First-principles data

[r2SCAN+U] Fe3(BO3)2 in Pnnm: total magnetic moment per atom = 0.0 μ_B/atom